We ran HSE06-D3//r²SCAN+rVV10 on atomic O adsorbed on β-Si3N4(0001) with 6.0 NH2 and 6.0 NH per nm² (coverage 0.67 per nm², reacted: NOH2 (with NH2 from the surface, on Si)) (remark: not checked against measurements; other products may be lower) and found that its reactive adsorption energy from the gas (negative if exothermic) is -3.01 eV.

We ran PBE0-D3(BJ)//ωB97X-D3(BJ) on the gas-phase dissociative electron attachment e⁻ + Si(GeH3)(OMe)3 → Si(OMe)3⁻ + GeH3 (remark: not checked against measurements) and found that its thermochemical threshold at 0 K is 1.91 eV.

We ran PBEsol on HSE06 geometries on a Ge–vacancy defect pair (Ge_Si–V_C) in 4H-silicon carbide (P63mc, no. 186) (4H polytype, charge +1, spin 1/2, on the hexagonal site of Si and the quasi-cubic site of C, about Cs symmetry, nucleus: Ge with 3 C at 1.95 to 2.01 Å, part of the defect, 3.12 Å from the atom with the most spin) (remark: the isotropic part lacks core polarization) and found that its isotropic hyperfine coupling A_iso of the ⁷³Ge nucleus is -87.3 MHz and its ⁷³Ge dipolar hyperfine constant T (A∥ = a_iso + 2T) is -6.60 MHz.

When WH* + * → W* + H* on W(110), with * a surface site is calculated with harmonic transition-state theory on rev-vdW-DF2 (remark: this method missed its lab check on barriers), the log10(kf/s⁻¹) at 200 °C is 11.9, the log10(kf/s⁻¹) at 300 °C is 12.1, the log10(kf/s⁻¹) at 400 °C is 12.3 and the log10 of the reverse rate constant in s⁻¹ at 300 °C, per site at unit coverages is 10.0.

We ran B2GP-PLYP-D3(BJ)//ωB97X-D3(BJ) on the gas-phase dissociative electron attachment e⁻ + GaCl2(NH2) → GaCl2⁻ + NH2 (remark: not checked against measurements) and found that its thermochemical threshold at 0 K is 0.66 eV.

We ran r²SCAN+rVV10 on vacancy-compensated Ga-doped ZrO2 (monoclinic, P21/c) with 12.5% Ga on cation sites and 3.12% vacancies on O sites (clamped to the polar phase's (111) plane at -2% biaxial strain, in its own lowest orientation, one quasi-random Zr28Ga4O62 cell) (remark: the monoclinic phase is strongly distorted) and found that its mean net Bader charge of Ga is 2.00 e, its mean net Bader charge of Zr is 2.68 e and its mean net Bader charge of O is -1.34 e.

When nitrogen substituting for oxygen in amorphous gallium zinc oxide with Ga:Zn = 1:2 (at an O site originally bonded to Ga at 1.87 Å, Zn at 1.99 Å, Zn at 2.20 Å, Zn at 2.21 Å) is calculated with HSE06 (relaxed in HSE06) (remark: a learned potential made the glass; not checked against measurements, and a related check on crystals missed; one site in one model), the effective correlation energy U_eff is 0.69 eV.

When a Ga atom (bonded to 4 O; 3.85 Å from the defect) at an O vacancy (charge +2; the missing O was bonded to 1 In, 1 Ga and 1 Zn; nearest metals Zn at 2.0 Å, In at 2.3 Å, Ga at 2.5 Å, Zn at 3.1 Å and In at 3.3 Å) in a-InGaZnO4 obtained at a quenching rate of 270 K ps⁻¹ is calculated with r2SCAN meta-GGA (remark: such values missed their lab check; a learned potential made the glass), the ⁷¹Ga quadrupolar coupling constant C_Q is -14.0 MHz and the EFG asymmetry parameter η is 0.79.

When MoCl5 adsorbed on a full inhibitor layer of (dimethylamino)trimethylsilane (bound by SiMe3(NMe2) → SiC5H14N* + ½ H2; 2.0 per nm²), less one molecule per cell, on bare cobalt(0001) (1.47 nm² cell) is calculated with rev-vdW-DF2//r²SCAN+rVV10 (remark: not checked against measurements), the energy of molecular adsorption, with negative values meaning bound is -4.61 eV.

When polar orthorhombic ZrO2 whose cation sites are 6.25% La and 3.12% Si, with 1.56% of the O sites vacant to compensate (stress-free, one quasi-random Zr29La2SiO63 cell, lowest unconstrained path found for polarization reversal in 32 formula units) is calculated with HSE06 on r²SCAN+rVV10 geometries, the calculated band gap (at the transition state) is 5.18 eV.

When the gas-phase reaction SnCpMe3 → SnMe3 + Cp is calculated with a collision-limit estimate on r²SCAN-D4//PBE0-D3(BJ) (remark: not checked against measurements), the log10 of the upper limit to the high-pressure-limit rate constant (s⁻¹) at 200 °C is -5.3, the log10 of the upper limit to the high-pressure-limit rate constant (s⁻¹) at 300 °C is -1.1 and the log10 of the upper limit to the high-pressure-limit rate constant (s⁻¹) at 400 °C is 1.9.

We ran DFT (PBEsol) on a 3-atom Ti cluster on bare β-Mo2N(001) (lowest form found, unreacted with the surface) (remark: the same calculation in r2SCAN+rVV10 missed its lab check) and found that its binding energy per atom relative to isolated adatoms (positive = bound) is 0.36 eV, its energy per atom relative to the bulk metal is 0.33 eV and its average binding energy per atom of the supported cluster, free-atom reference (positive = bound) is 5.50 eV.

When the polar Pca2₁ phase of HfO2 with 3.12 cat.% Pb and compensating vacancies on 1.56% of O sites (stress-free, one quasi-random Hf31PbO63 cell) is calculated with r²SCAN+rVV10, the average dynamical charge of Pb, Born (transverse) is 3.38 e, the average dynamical charge of Hf, Born (transverse) is 5.21 e and the average dynamical charge of O, Born (transverse) is -2.62 e.

When Na on Ge's site in GeSi3 (P-4m2) (an ordered alloy) is calculated with DD-RSH-CAM (remark: a charge may not be stable; a further charge may be stable; this method missed its lab check), the lower end of the stable charge-state range is -1 e.

We ran r2SCAN meta-GGA on a-Ga2O3 with interstitial H (charge -1, with H bonded to Ga at 1.53 Å, and 2.23 Å from the nearest O) (remark: a learned potential made the glass; this method's wavenumbers just missed their lab check) and found that its harmonic ν_max of H is 2111 cm-1 and its q_Bader(H) is -0.41 e.

When the reaction RuCp2 → C10H9Ru* + H* (by C-H scission, and then H2O leaves to the gas, taking the surface's OH with it; RuCp2 = bis(cyclopentadienyl)ruthenium) on wurtzite-type CoO(0001) surface with a bridging OH coverage of 5.7 nm⁻² (model of the native oxide of Co) (1.40 nm² cell, gas at 10 Pa) is calculated with transition-state theory on HSE06-D3(BJ)//r²SCAN+rVV10 (remark: not checked against measurements), the Arrhenius desorption energy E_des of the gaseous product, T = 250 °C is 1.04 eV and the log10 of the desorption rate constant of the gaseous product in s⁻¹ at 250 °C is 6.7.